{"compound": "CrO", "space_group": "Cccm, No. 66", "method": "r²SCAN+U", "averaged Cr self-IFC [N/m]": 230, "averaged O self-IFC [N/m]": 225}
{"compound": "BeHgTe2", "space_group": "Cm, No. 8", "method": "r2SCAN", "remark": "signs depend on the cell's orientation", "NLO coefficient d11 [pm/V]": 90.9, "NLO coefficient d32 [pm/V]": -77.9, "NLO coefficient d13 [pm/V]": -66.2, "NLO coefficient d33 [pm/V]": 59.7, "NLO coefficient d12 [pm/V]": -49.3, "NLO coefficient d31 [pm/V]": 42.8}
{"compound": "ReNa2O3", "space_group": "P6_3/mcm, No. 193", "system": "at 300 K", "method": "r2SCAN", "upper cut-off frequency enclosing 50% of the integrated spectral thermal conductivity κ(ω) for 100 nm grains [cm⁻¹]": 59, "upper cut-off frequency enclosing 90% of the integrated spectral thermal conductivity κ(ω) for 100 nm grains [cm⁻¹]": 744}
{"compound": "ErPdP", "space_group": "Pnma", "system": "holes", "method": "r²SCAN + SOC", "remark": "The undoped crystal's own electrons and holes change the coefficient by 10 μV/K or more up to 10¹⁹ per cm³ at 300 K, up to 10²⁰ at 600 K and up to 10²⁰ at 900 K, and the second set's often at heavier doping and lower temperature too. Those values, of which some even have their sign reversed, hang on the overlap, and on giving electrons and holes the same relaxation time. r2SCAN can close a real gap. In the DFT code and without spin-orbit coupling, HSE06 gives these bands no gap", "maximum PF/τ at 300 K [×10¹⁰ W/(m K² s)]": 4.9, "maximum PF/τ at 600 K [×10¹⁰ W/(m K² s)]": 5.7, "maximum PF/τ at 900 K [×10¹⁰ W/(m K² s)]": 7.6}
{"compound": "C8H4O4Sn", "space_group": "C2, No. 5", "system": "free holes", "method": "r²SCAN + SOC", "remark": "The holes are so heavy that they may hop rather than move in bands, which the calculation assumes", "maximum PF/τ at 300 K [×10¹⁰ W/(m K² s)]": 7.7, "maximum PF/τ at 600 K [×10¹⁰ W/(m K² s)]": 9.9, "maximum PF/τ at 900 K [×10¹⁰ W/(m K² s)]": 9.7}
{"compound": "Nb2PdO6", "space_group": "C2/c, No. 15", "method": "r2SCAN", "rms atomic displacement of palladium per Cartesian direction at 298 K [Å]": 0.080, "rms atomic displacement of niobium per Cartesian direction at 298 K [Å]": 0.069, "rms atomic displacement of oxygen per Cartesian direction at 298 K [Å]": 0.087}
{"compound": "A15 Mo3Os", "space_group": "Pm-3n", "method": "PBEsol + SOC", "critical temperature for superconductivity with Coulomb parameter μ* = 0.10 [K]": 18, "critical temperature for superconductivity with Coulomb parameter μ* = 0.16 [K]": 14}
{"compound": "In4Sc2O9", "space_group": "P-3c1, No. 165", "method": "r2SCAN", "static ε_r": 14.2}